Calculated properties

amorphous SiO2 with 4.1 OH per nm², 3-hexyne adsorbed, 1.45 nm² cell | optB88-vdW//r2SCAN+rVV10 (remark: not checked against measurements; one patch of a glass that a learned potential made; the slab has a lower form) | E_ads of the molecule (negative = bound): -1.01 eV